DFT results

Al₂SbAs (#115), Sr replacing Al (SrAl), alloy with ordered site occupancies; r2SCAN+rVV10 with HSE06 band edges (remark: this method missed its lab check on levels); zero-phonon energy for electron capture at a centre of charge 0 0.82 eV
InAl₃P₄ (#215), Ag replacing In (AgIn), alloy with ordered site occupancies; DD-RSH-CAM; zero-phonon energy for electron capture at a centre of charge -1 1.25 eV; E_rel (e⁻ capture at q = -1) 0.20 eV; average vibrational quantum for electron capture by a centre of charge -1 37 meV; lower limit on the Huang–Rhys factor for electron capture by a center of charge -1 5.4; classical nonradiative multiphonon (NMP) barrier for electron capture in charge state -1 1.39 eV; E_em (radiative e⁻ capture, initial charge -1) 1.05 eV
YAl₃N₄ (#8), Rh replacing Al (RhAl), chemically ordered alloy, 2a site, 4 N neighbors, mean bond length 1.95 Å; r2SCAN with HSE06 band edges; zero-phonon energy for electron capture at a centre of charge +1 2.21 eV; E_rel (e⁻ capture at q = +1) 0.60 eV; average vibrational quantum for electron capture by a centre of charge +1 71 meV; lower limit on the Huang–Rhys factor for electron capture by a center of charge +1 8.4; classical nonradiative multiphonon (NMP) barrier for electron capture in charge state +1 1.08 eV; luminescence band width at 300 K for capture of an electron by the defect with charge +1 0.52 eV
PZT 50/50 (#160), vanadium replacing Ti; HSE06 (remark: this method missed its lab check on levels); no-phonon line energy for hole trapping by the defect in charge state -1 2.22 eV; structural relaxation energy after a defect of charge -1 captures a hole 1.18 eV; ⟨ħω⟩ (h⁺ capture, initial q = -1) 68 meV; classical nonradiative hole-trapping barrier (defect charge -1 before capture) 0.23 eV; PL band maximum ħω_max for radiative capture of a VBM hole in charge state -1 1.04 eV; PL band width W(300 K) for hole capture by the -1 state 0.72 eV
Al₇BN₈ (#8), Cr replacing Al (CrAl), ordered compound, not a random alloy, Wyckoff site 4b, 4 × N at d_avg = 1.90 Å; DD-RSH-CAM (remark: this method missed its lab check on levels); zero-phonon energy for electron capture at a centre of charge +1 3.40 eV; E_rel (e⁻ capture at q = +1) 1.46 eV; average vibrational quantum for electron capture by a centre of charge +1 83 meV; lower limit on the Huang–Rhys factor for electron capture by a center of charge +1 17.6; classical nonradiative multiphonon (NMP) barrier for electron capture in charge state +1 0.65 eV; E_em (radiative e⁻ capture, initial charge +1) 1.94 eV
alpha-aluminium fluoride (#167), vanadium replacing Al; HSE06 (remark: this method missed its lab check on levels); zero-phonon energy for electron capture at a centre of charge +1 7.08 eV; E_rel (e⁻ capture at q = +1) 1.67 eV; average vibrational quantum for electron capture by a centre of charge +1 87 meV; lower limit on the Huang–Rhys factor for electron capture by a center of charge +1 19.2; classical nonradiative multiphonon (NMP) barrier for electron capture in charge state +1 4.41 eV; E_em (radiative e⁻ capture, initial charge +1) 5.42 eV
Ga₃AlP₄ (#215), Rh replacing Al (RhAl), alloy with ordered site occupancies; r2SCAN with HSE06 band edges (remark: a lower state may be missing); zero-phonon energy for electron capture at a centre of charge +1 1.28 eV; E_rel (e⁻ capture at q = +1) 0.24 eV; average vibrational quantum for electron capture by a centre of charge +1 27 meV; lower limit on the Huang–Rhys factor for electron capture by a center of charge +1 8.9; classical nonradiative multiphonon (NMP) barrier for electron capture in charge state +1 1.10 eV; luminescence band width at 300 K for capture of an electron by the defect with charge +1 0.28 eV
cadmium telluride, interstitial Pt atom (Ptᵢ); HSE06 (remark: a lower state may be missing; this method missed its lab check on levels); zero-phonon energy for electron capture at a centre of charge +1 1.19 eV; E_rel (e⁻ capture at q = +1) 0.21 eV; average vibrational quantum for electron capture by a centre of charge +1 15 meV; lower limit on the Huang–Rhys factor for electron capture by a center of charge +1 13.7; classical nonradiative multiphonon (NMP) barrier for electron capture in charge state +1 1.13 eV; E_em (radiative e⁻ capture, initial charge +1) 0.98 eV
GaAl3P4 (P-43m), Co on Al's site, an ordered alloy; HSE06 (remark: this method missed its lab check on levels); zero-phonon energy for electron capture at a centre of charge 0 1.94 eV; E_rel (e⁻ capture at q = 0) 0.18 eV; average vibrational quantum for electron capture by a centre of charge 0 36 meV; lower limit on the Huang–Rhys factor for electron capture by a center of charge 0 5.1; classical nonradiative multiphonon (NMP) barrier for electron capture in charge state 0 4.20 eV; E_em (radiative e⁻ capture, initial charge 0) 1.76 eV
In3AlAs4 (P-43m), Ag on Al's site, an ordered alloy; HSE06; zero-phonon energy for electron capture at a centre of charge -1 0.54 eV; E_rel (e⁻ capture at q = -1) 0.14 eV; average vibrational quantum for electron capture by a centre of charge -1 18 meV; lower limit on the Huang–Rhys factor for electron capture by a center of charge -1 8.2; classical nonradiative multiphonon (NMP) barrier for electron capture in charge state -1 0.27 eV; E_em (radiative e⁻ capture, initial charge -1) 0.39 eV
Si2CN4 (Aea2), Pd on Si's site; DD-RSH-CAM; zero-phonon energy for electron capture at a centre of charge -1 4.03 eV; E_rel (e⁻ capture at q = -1) 0.97 eV; average vibrational quantum for electron capture by a centre of charge -1 104 meV; classical nonradiative multiphonon (NMP) barrier for electron capture in charge state -1 2.41 eV; E_em (radiative e⁻ capture, initial charge -1) 3.06 eV; luminescence band width at 300 K for capture of an electron by the defect with charge -1 0.76 eV
Mg₃CdTe₄ (#215), Re replacing Cd (ReCd), alloy with ordered site occupancies; HSE06; zero-phonon energy for electron capture at a centre of charge +1 1.85 eV; E_rel (e⁻ capture at q = +1) 0.41 eV; average vibrational quantum for electron capture by a centre of charge +1 21 meV; lower limit on the Huang–Rhys factor for electron capture by a center of charge +1 20.0; classical nonradiative multiphonon (NMP) barrier for electron capture in charge state +1 1.25 eV; E_em (radiative e⁻ capture, initial charge +1) 1.44 eV
MgZnSe₂ (#115), Ti replacing Zn (TiZn), alloy with ordered site occupancies; HSE06 (remark: this method missed its lab check on levels); no-phonon line energy for hole trapping by the defect in charge state 0 1.75 eV; structural relaxation energy after a defect of charge 0 captures a hole 0.39 eV; ⟨ħω⟩ (h⁺ capture, initial q = 0) 29 meV; lower limit of the Huang-Rhys parameter for hole capture at q = 0 13.7; classical nonradiative hole-trapping barrier (defect charge 0 before capture) 1.15 eV; PL band maximum ħω_max for radiative capture of a VBM hole in charge state 0 1.35 eV
MgZnO₂ (#26), Mn replacing Mg (MnMg), alloy with ordered site occupancies; r2SCAN with HSE06 band edges (remark: this method missed its lab check on levels); no-phonon line energy for hole trapping by the defect in charge state 0 1.96 eV
tetragonal perovskite BTO, Gd replacing Ti (GdTi); r2SCAN with HSE06 band edges + a polaron self-interaction correction (remark: the perfect host is probably unstable at 0 K; a charge may not be stable; this method missed its lab check on levels); zero-phonon energy for electron capture at a centre of charge 0 2.95 eV; E_rel (e⁻ capture at q = 0) 0.91 eV; average vibrational quantum for electron capture by a centre of charge 0 57 meV; lower limit on the Huang–Rhys factor for electron capture by a center of charge 0 16.1; classical nonradiative multiphonon (NMP) barrier for electron capture in charge state 0 1.14 eV; luminescence band width at 300 K for capture of an electron by the defect with charge 0 0.60 eV
rhombohedral lithium niobate (#161), Ir replacing Li (IrLi); r2SCAN with HSE06 band edges (remark: a charge may not be stable); zero-phonon energy for electron capture at a centre of charge +3 2.80 eV; E_rel (e⁻ capture at q = +3) 0.76 eV; average vibrational quantum for electron capture by a centre of charge +3 70 meV; lower limit on the Huang–Rhys factor for electron capture by a center of charge +3 10.9; classical nonradiative multiphonon (NMP) barrier for electron capture in charge state +3 1.36 eV; luminescence band width at 300 K for capture of an electron by the defect with charge +3 0.58 eV